Calculated properties

Crystal; System; Theory; Remark; Result
gas-phase reaction Sc(OMe)3 → Sc(OMe)2 + OMe; -; a collision-limit estimate on PBE0-D3(BJ); not checked against measurements; "log10 of an upper bound on the high-pressure rate constant in s⁻¹ (200 °C) -31.0; log10 of an upper bound on the high-pressure rate constant in s⁻¹ (300 °C) -22.3; log10 of an upper bound on the high-pressure rate constant in s⁻¹ (400 °C) -16.2"
gas-phase reaction TiBr(OMe)3 → Ti(OMe)3 + Br; -; a collision-limit estimate on CCSD(T)//PBE0-D3(BJ); not checked against measurements; "log10 of an upper bound on the high-pressure rate constant in s⁻¹ (200 °C) -21.7; log10 of an upper bound on the high-pressure rate constant in s⁻¹ (300 °C) -14.8; log10 of an upper bound on the high-pressure rate constant in s⁻¹ (400 °C) -10.0"
the gas-phase reaction MoCl4(NCMe)2 → MoCl3(NCMe)2 + Cl; NCMe: acetonitrile; a collision-limit estimate on ωB97M(2)//PBE0-D3(BJ); "not checked against measurements; a ground state's spin is unsure"; "log10 of an upper bound on the high-pressure rate constant in s⁻¹ (200 °C) -13.7; log10 of an upper bound on the high-pressure rate constant in s⁻¹ (300 °C) -8.3; log10 of an upper bound on the high-pressure rate constant in s⁻¹ (400 °C) -4.5"
gas-phase reaction [ZnMe(OMe)]2 → 2 ZnMe(OMe); -; a collision-limit estimate on PBE0-D3(BJ); not checked against measurements; "log10 of an upper bound on the high-pressure rate constant in s⁻¹ (200 °C) 2.2; log10 of an upper bound on the high-pressure rate constant in s⁻¹ (300 °C) 5.0; log10 of an upper bound on the high-pressure rate constant in s⁻¹ (400 °C) 7.1"
gas-phase reaction Mo(PF3)6 → Mo(PF3)5 + PF3; -; a collision-limit estimate on r2SCAN-D4//PBE0-D3(BJ); not checked against measurements; log10 of an upper bound on the high-pressure rate constant in s⁻¹ (200 °C) 0.8
the gas-phase reaction W(CO)5(NH3) → W(CO)5 + NH3; -; a collision-limit estimate on r2SCAN-D4//PBE0-D3(BJ); not checked against measurements; "log10 of an upper bound on the high-pressure rate constant in s⁻¹ (200 °C) 1.8; log10 of an upper bound on the high-pressure rate constant in s⁻¹ (300 °C) 4.5; log10 of an upper bound on the high-pressure rate constant in s⁻¹ (400 °C) 6.4"
the gas-phase reaction Sc(C5Me5)3 → Sc(C5Me5)2 + C5Me5; -; a collision-limit estimate on r2SCAN-D4//PBE0-D3(BJ); not checked against measurements; "log10 of an upper bound on the high-pressure rate constant in s⁻¹ (200 °C) 10.1; log10 of an upper bound on the high-pressure rate constant in s⁻¹ (300 °C) 12.3"
gas-phase reaction GaCl2(Me-amd) → GaCl2 + Me-amd; Me-amd: N,N'-dimethylacetamidinato; a collision-limit estimate on ωB97M-V//PBE0-D3(BJ); not checked against measurements; "log10 of an upper bound on the high-pressure rate constant in s⁻¹ (200 °C) -24.1; log10 of an upper bound on the high-pressure rate constant in s⁻¹ (300 °C) -16.3; log10 of an upper bound on the high-pressure rate constant in s⁻¹ (400 °C) -10.9"
the gas-phase reaction YCl2(OMe) → YCl2 + OMe; -; a collision-limit estimate on CCSD(T)//PBE0-D3(BJ); not checked against measurements; "log10 of an upper bound on the high-pressure rate constant in s⁻¹ (200 °C) -36.8; log10 of an upper bound on the high-pressure rate constant in s⁻¹ (300 °C) -27.2; log10 of an upper bound on the high-pressure rate constant in s⁻¹ (400 °C) -20.5"
gas-phase reaction Hf(NEtMe)(OMe)3 → Hf(OMe)3 + NEtMe; -; a collision-limit estimate on ωB97M-V//PBE0-D3(BJ); not checked against measurements; "log10 of an upper bound on the high-pressure rate constant in s⁻¹ (200 °C) -21.1; log10 of an upper bound on the high-pressure rate constant in s⁻¹ (300 °C) -13.9; log10 of an upper bound on the high-pressure rate constant in s⁻¹ (400 °C) -8.8"